Computed values

Q: What does optB88-vdW//rev-vdW-DF2 give for CH3CCHC(CH2)O on Al-terminated θ-CuAl2(001) (remark: the same calculation in rev-vdW-DF2 missed its lab check)?
A: The E_form (ref. CH4(g), H2O(g), H2(g)) is 3.36 eV.

Task: estimate the one-shot HSE06 on r2SCAN+rVV10 orbitals and geometries result for a free-standing (100) film of 6 cation layers cut from polar orthorhombic (Pca21) Hf0.5Zr0.5O2 (polar axis c, Hf and Zr in alternate planes, with 2 NH3 taken up on each face per 26 Å² cell) (remark: this method missed its lab check; sensitive to the arrangement of H; the k-mesh can miss a band edge).
Answer: ionization energy (IE) from the bulk VBM at the face with positive polarization charge 4.89 eV and ionisation potential from the bulk valence band maximum at the negatively polarised face 5.61 eV

Task: estimate the harmonic transition-state theory on optB88-vdW//rev-vdW-DF2 result for CH3N(CH3)CHC* → N(CH3)2* + CHC* on Al/Ni-terminated NiAl(110) (remark: the same calculation in rev-vdW-DF2 missed its lab check on barriers).
Answer: log10 of the rate constant of the forward reaction in s⁻¹ at 200 °C 3.3, log10 of the rate constant of the forward reaction in s⁻¹ at 300 °C 5.2, log10 of the rate constant of the forward reaction in s⁻¹ at 400 °C 6.6 and base-10 logarithm of the per-site reverse rate constant in s⁻¹ at 300 °C and unit coverages 7.5

Q: What does r2SCAN ΔSCF give for Mg incorporated on the Si sublattice complexed with F incorporated on the O sublattice (MgSi–FO) in alpha-quartz silicon dioxide (charge -1, atom: F with 1 Si at 1.61 Å and 1 Mg at 2.04 Å, part of the defect) (remark: such values missed their lab check, which had only other elements)?
A: The F 1s XPS chemical shift vs. F on the O site (q = +1) is -3.30 eV, the F 1s initial-state CLS vs. F_O (q = +1) is -3.57 eV and the core-hole screening contribution to the F 1s binding-energy shift with respect to substitutional F_O with charge +1 is 0.27 eV.

Task: estimate the HSE06 result for substitutional Si complexed with substitutional B (SiC–BC) in diamond (carbon) (minimum-energy configuration at every charge state).
Answer: lowest eigenvalue of the elastic dipole tensor in charge state +1, with the Fermi level at the VBM (positive for lattice expansion) 16.9 eV, median eigenvalue of P_ij for q = +1 and E_F = E_v (positive = lattice expansion) 35.2 eV and largest principal value of the elastic dipole tensor in charge state +1 with the Fermi level at the VBM (positive for lattice expansion) 35.2 eV

Task: estimate the r2SCAN ΔSCF on HSE06 geometries result for an N atom (bonded to 1 H at 1.02 Å, 2 Al at 1.90 Å and 1 Ga at 1.95 Å; 0.9 Å into the Al0.25Ga0.75N from the interface at the N face (000-1) of Al0.25Ga0.75N) in a stack of SiO2 on polar-face Al0.25Ga0.75N (remark: atoms' shifts narrowly missed their lab check; one small model of the interface).
Answer: N 1s binding energy shift relative to the average inside the Al0.25Ga0.75N layer 0.80 eV

Task: estimate the r2SCAN result for Cl_O in amorphous In-Ga-Zn-O (In:Ga:Zn = 4:1:1) (at an O site with original In–O bond lengths of 2.11, 2.11 and 2.11 Å) (remark: a learned potential made the glass; not checked against measurements; one site in one model; may include the glass's own relaxation; in a larger cell the conduction band may take its electrons).
Answer: trap depth E_c − E_t (-/+) -0.95 eV

Q: What does rev-vdW-DF2//r2SCAN+rVV10 give for the etch step *TiF2 + HF(g) → *TiF2-F + H (on 1 O) (HF splitting its H-F bond) on fluorinated rutile TiO2(110), with 5.2 terminal F and 5.2 bridging F per nm² (at a site where one Ti atom starts bonded to O at 1.86, O at 1.90, O at 1.90, O at 2.02, F at 1.97, F at 1.97 Å, 1.15 nm² cell) (remark: not checked against measurements; sensitive to the slab's thickness; the surface is metastable, as it has a lower form)?
A: The initial-state adsorption energy E_ads (negative values indicate binding) is -0.20 eV and the reaction energy from the separated reactants to the product is 0.60 eV.

Q: What does PBE0-D3(BJ) give for gaseous [BeH2]2?
A: The dipole moment μ is 0.00 D, the HOMO eigenvalue is -8.77 eV, the calculated E_gap (HOMO-LUMO) is 6.33 eV, the ZPE is 83.9 kJ mol⁻¹, the standard molar entropy S°_m(298 K) is 231 J/(mol K) and the wavenumber of the strongest IR-active mode in the harmonic approximation is 1454 cm^-1.

Task: estimate the r2SCAN + harmonic transition-state theory result for missing O atom near the interface of amorphous SiO2 with amorphous InGaZnO4, atomistic model 2 (0.4 Å into the amorphous SiO2 from interface 1, total charge +1, reaction: H in the O vacancy → the vacancy + H on a nearby anion) (remark: one path at one site in one model; may include a change elsewhere in the stack; only H's modes are counted; no tunnelling; not checked against measurements).
Answer: hydrogen/deuterium rate ratio of the forward reaction at 125 °C 2.3 and hydrogen/deuterium rate ratio of the forward reaction at 400 °C 1.7

Task: estimate the unimolecular rate theory on r2SCAN-D4//PBE0-D3(BJ) result for gaseous Nb(CH3O)5 (10 Pa diluted in 100 Pa N2) (remark: the same calculation in ωB97M-V missed its lab check on main-group rates; faster routes may be missing).
Answer: log10 of the total unimolecular decomposition rate constant in s⁻¹ at 100 °C, one-step channels -12.5, log10 of the total unimolecular decomposition rate constant in s⁻¹ at 200 °C, one-step channels -6.2, log10 of the total unimolecular decomposition rate constant in s⁻¹ at 300 °C, one-step channels -2.9, log10 of the total unimolecular decomposition rate constant in s⁻¹ at 400 °C, one-step channels -0.6 and T(k_tot = 0.01 s⁻¹) for one-step unimolecular decomposition 335 °C

Q: What does LAK give for oP10-chromium tetraboride (r2SCAN cell and atomic positions, with b > a > c)?
A: The mean Fermi velocity v_F is 4.64 ×10⁵ m/s.

Task: estimate the HSE06 result for In-substituted wurtzite Al0.83Sc0.17N (16.7% cation-site substitution) (zero stress, one Al32Sc8In8N48 special quasirandom structure (SQS), single-domain) (remark: not checked against measurements).
Answer: piezoelectric coefficient e33 1.70 C m⁻², piezoelectric coefficient e31 -0.63 C m⁻², piezoelectric coefficient e15 -0.33 C m⁻² and effective e31 of a clamped film -1.35 C m⁻²

Task: estimate the ωB97M-V//ωB97X-D3(BJ) result for gaseous Mn(EtCp)2 (name: bis(ethylcyclopentadienyl)manganese) (remark: not checked against measurements; a ground state's spin is unsure).
Answer: vertical first electron affinity 0.15 eV

Task: estimate the r2SCAN+rVV10 result for a Cl atom (in Cl3Ti; bonded to Ti, and to Hf of the surface; one of 2 alike) of the adsorbed product of the step O-H* + TiCl4 → O-TiCl3* + HCl on hydroxylated monoclinic HfO2(-111) surface (2.3 terminal OH/nm², 2.3 bridging OH/nm²) (coverage 0.76 × 10¹⁴ cm⁻²) (remark: the product may have lower forms).
Answer: d_Cl-Ti 2.33 angstrom, adsorbate–surface Cl–Hf bond length 2.68 angstrom and Δz above the uppermost heavy atom of the adsorbate-free surface 0.8 angstrom

Task: estimate the rev-vdW-DF2//r2SCAN+rVV10 result for the reaction Ru(tmm)(CO)3 → Ru(tmm)(CO)2* + CO* (Ru(tmm)(CO)3 = tricarbonyl(trimethylenemethane)ruthenium) at a full inhibitor layer of aniline (bound by aniline → C6H6N* + ½ H2; 2.0 per nm²) on bare Co(0001) slab (in-plane cell area 1.47 nm²) (remark: not checked against measurements; the inhibitors move aside, over an unknown barrier; the top may be a constrained point on the way into the layer).
Answer: apparent barrier (transition state vs. separated reactants) 0.19 eV and shift of the transition-state energy by the inhibitor, inhibited less uninhibited surface, each at its best site 2.59 eV